DFT results

## Si-Si oxidation in Si(SiH<sub>3</sub>)(SnH<sub>3</sub>)(OH)-SiH<sub>3</sub> (SiGeSn model cluster) by H<sub>2</sub>O<sub>2</sub>(aq), one-step oxidation, [etchant] = 1 M, 3 extra explicit H2O
ωB97M-V/C-PCM//B3LYP-D4 results
remark: this method missed its lab check; a lower path may exist; probably too high, as this functional overestimates saddles with a long O-O bond
Gibbs free energy of activation ΔG‡ at 25 °C for the greatest climb from the reactants or any previously reached minimum: 142.9 kJ/mol
log10 of the Eyring rate constant per bond (s⁻¹) at 25 °C and 1 M etchant: -12.2

## OH⁻-mediated Ge–O bond scission in the GeO<sub>2</sub> model cluster Ge(OH)<sub>2</sub>F-OGe(OH)<sub>3</sub> in water, with 3 extra explicit water molecules and 1 M etchant, via an associative route other than the lowest route identified
r2SCAN-D4/SMD//B3LYP-D4 results
remark: this method missed its lab check
Gibbs free energy of activation ΔG‡ at 25 °C for the greatest climb from the reactants or any previously reached minimum: 53.6 kJ/mol

## Si-N hydrolysis in Si(NH<sub>2</sub>)<sub>3</sub>-N(SiH<sub>3</sub>)<sub>2</sub> (SiN cluster model, aqueous, ethylenediamine-assisted), with 3 extra explicit water molecules and 1 M etchant, via an associative route other than the lowest route identified
PBE0-D3(BJ)/SMD//B3LYP-D4 results
remark: this method missed its lab check; ωB97M-V's Si-N barriers are far below those from measured etch rates
Gibbs free energy of activation ΔG‡ at 25 °C for the greatest climb from the reactants or any previously reached minimum: 85.6 kJ/mol

## aqueous cleavage of the Al-O bond of Al(OH)2(H2O)-OSi(OH)3 (a cluster model of a silicate of Al) by HO2⁻ (keeping its O-O bond), pathway with the entering group first bound to the metal, at 1 M etchant with 3 more explicit waters
r2SCAN-D4/SMD//B3LYP-D4 results
remark: this method missed its lab check; the metal has fewer neighbors than in many solids, so may react far more easily than its film; the metal may hold too few waters; ωB97M-V's barriers on metals are below measured ones; forms with a further bridge, which can be much lower, were left out
Gibbs free energy of activation ΔG‡ at 25 °C for the greatest climb from the reactants or any previously reached minimum: 55.9 kJ/mol
log10 of the Eyring rate constant per bond (s⁻¹) at 25 °C and 1 M etchant: 3.0

## HF<sub>2</sub>⁻-induced Si–Si cleavage of SiH<sub>2</sub>(OH)-SiH<sub>2</sub>OH in water (cluster model for Si), with 3 extra explicit water molecules and 1 M etchant, via an associative route other than the lowest route identified
PBE0-D3(BJ)/SMD//B3LYP-D4 results
remark: this method missed its lab check
Gibbs free energy of activation ΔG‡ at 25 °C for the greatest climb from the reactants or any previously reached minimum: 77.8 kJ/mol

## the aqueous cleavage of the Ge-O bond of GeF3-OGe(OH)3 (a cluster model of GeO2) by HF, 3 further explicit waters, etchant at 1 mol/L, associative path
LC-ωPBE-D3(BJ)/SMD//B3LYP-D4 results
remark: this method missed its lab check
Gibbs free energy of activation ΔG‡ at 25 °C for the greatest climb from the reactants or any previously reached minimum: 31.2 kJ/mol
log10 of the Eyring rate constant per bond (s⁻¹) at 25 °C and 1 M etchant: 7.3

## the aqueous cleavage of the Si-N bond of Si(NH2)2(OH)-NHSiH3 (a cluster model of silicon nitride) by acid hydrolysis with H3O⁺, no further explicit waters, etchant at 1 mol/L, associative path
r2SCAN-D4/SMD//B3LYP-D4 results
remark: this method missed its lab check; probably overstates the barrier, as another protonated group would leave first; with so few waters the separated reactants lie too high, so the etchant seems too reactive; ωB97M-V's Si-N barriers are far below those from measured etch rates
Gibbs free energy of activation ΔG‡ at 25 °C for the greatest climb from the reactants or any previously reached minimum: 112.7 kJ/mol
log10 of the Eyring rate constant per bond (s⁻¹) at 25 °C and 1 M etchant: -6.9

## aqueous cleavage of the Si-O bond of Si(OH)3-OGe(OH)3 (a cluster model of SiGe's oxide) by water (helped by H3PO4), with 3 extra explicit water molecules and 1 M etchant, via an associative route other than the lowest route identified
LC-ωPBE-D3(BJ)/SMD//B3LYP-D4 results
remark: this method missed its lab check
Gibbs free energy of activation ΔG‡ at 25 °C for the greatest climb from the reactants or any previously reached minimum: 78.0 kJ/mol